Task: estimate the r2SCAN+rVV10 result for BaBiSb (P21/m).
Answer: bulk modulus 32 GPa

Task: estimate the r²SCAN result for D019 MgCd3.
Answer: bulk modulus 54 GPa
Measurements on it find a bulk modulus of 40.1 GPa (Voigt average from measured stiffnesses).

Task: estimate the r2SCAN+rVV10 result for Ra3Lu4O9 (R-3).
Answer: bulk modulus 122 GPa

Task: estimate the r²SCAN result for SrPt3ZnB (P6/mmm).
Answer: bulk modulus 151 GPa

Q: What does r²SCAN give for Ti3C2P (P63/mmc)?
A: The bulk modulus is 215 GPa.

Task: estimate the r2SCAN+rVV10 result for Zr5N6 (C2/m).
Answer: bulk modulus 224 GPa

Q: What does r2SCAN+rVV10 give for BaSb2 (P21/m)?
A: The bulk modulus is 34 GPa.

Task: estimate the r2SCAN+rVV10 result for RhGeTe4 (C2/m).
Answer: bulk modulus 56 GPa

Task: estimate the r²SCAN result for MgPd (P4/mmm) (no spin).
Answer: bulk modulus 105 GPa

Q: What does r²SCAN give for PdIrO4 (P2/m)?
A: The bulk modulus is 198 GPa.

Task: estimate the r²SCAN result for ThPtAl3 (I4mm).
Answer: bulk modulus 119 GPa

Q: What does r2SCAN+rVV10 give for Ba3SiS5 (Pnma)?
A: The bulk modulus is 46 GPa.

Task: estimate the r²SCAN result for BeGeN2 (Pca21).
Answer: bulk modulus 188 GPa

Q: What does r2SCAN+rVV10 give for γ-lithium aluminate?
A: The bulk modulus is 103 GPa.

Q: What does r²SCAN give for Fe5AlSi4 (P21)?
A: The bulk modulus is 192 GPa.

Q: What does r²SCAN give for Gd3AuO6 (P-1)?
A: The bulk modulus is 145 GPa.